Compound & Case & Theory & Remark & Result \\
\hline
cubic zinc-blende GaN with Ti substituted on 18.8% of the cation sites and 6.25% of the cation sites left vacant for charge compensation & stress-free, one quasi-random Ga36Ti9N48 cell & DFT (PBEsol) & not checked against measurements & a-axis length 4.518 Å \\
acetic acid adsorbed on bare β-Si3N4(0001) & coverage 0.67 per nm², reacted: split into C2H3O (on N and Si) and OH (on Si), 1 C-O bond opened & rev-vdW-DF2//r2SCAN+rVV10 & not checked against measurements; the surface is metastable, as it has a lower form; other products may be lower & adsorption energy with surface reaction, referenced to the gas-phase molecule (exothermic negative) -5.60 eV \\
hydroxylated monoclinic HfO2(001), with 7.6 bridging OH per nm², after adsorbing 0.9 HF per nm² & reaction HF(g) → HF(surface, split or whole), 1.05 nm² cell & r2SCAN+rVV10 & not checked against measurements & mean reaction energy between zero coverage and this coverage -1.67 eV \\
gaseous BH2(SMe) & - & PBE0-D3(BJ) & - & R(B-H), central atom-ligand 1.193 Å; R(B-S), central atom-ligand 1.750 Å; IAO charge on the central B -0.23 e; Bader partial charge on the B centre 1.83 e \\
clean TiN (100) facet & reaction benzaldehyde → C7H5O* + H* (by C-H scission, on the surface's metal atoms), 1.16 nm² cell, gas at 10 Pa & transition-state theory on optB88-vdW//r2SCAN+rVV10 & r2SCAN+rVV10 missed its lab check on sticking probabilities & Arrhenius activation energy of the surface reaction starting from the adsorbed state at 250 °C 1.73 eV; log10 k$_{fwd}$ (k$_{fwd}$ in s⁻¹, adsorbed reactant) at 250 °C -3.0; decadic logarithm of the reaction probability per incident molecule at 250 °C -2.9 \\
β-Ga$_2$O$_3$ & As dopant on an O site, threefold (two tetrahedral Ga neighbors) O site, charge +1, no free-carrier scattering, 1e20 defects/cm³ & HSE06 (partly with r2SCAN force constants) + T-matrix and Boltzmann transport & the same calculation in r2SCAN missed its lab check on dopants that give free carriers; the defect's scattering is probably a little low; the longest shear waves are probably too slow & defect contribution to the mean phonon scattering rate at 1 THz 0.55 ns⁻¹ \\
amorphous indium gallium zinc oxide with an atomic ratio of In:Ga:Zn = 5:1:6 & O atom (neighbours Zn at 2.00 Å (which has 4 O), In at 2.10 Å (5 O), In at 2.11 Å (6 O), Zn at 2.13 Å (4 O); 2.59 Å from the defect) at an O vacancy (charge 0; the missing O was bonded to 2 In and 2 Zn; nearest metals In at 1.4 Å, Zn at 2.2 Å, Zn at 2.6 Å, Zn at 2.6 Å and In at 2.7 Å) & HSE06 on r2SCAN geometries & such values missed their lab check; a learned potential made the glass & ¹⁷O quadrupolar coupling constant C_Q 1.99 MHz; EFG asymmetry parameter η 0.46 \\
C54 TiSi$_2$ (132) twin boundary & with a the shortest axis and c the longest & PBEsol + Landauer transport & the same calculation in r2SCAN missed its lab check on pure metals' clean boundaries & resistance-area product 2.19 fΩ m²; ⟨R⟩, average electron reflection probability 57.8 %; G/A (Landauer) 0.2640 ×10¹⁵ S/m² \\